First-principles data

strontium chromium fluoride (Sr3CrF8) (Immm) / r²SCAN+U / V/N 15.1 Å³ per atom
intermetallic Cs4NaInSn3 (Cc) / r2SCAN / V/N 46.9 Å³ per atom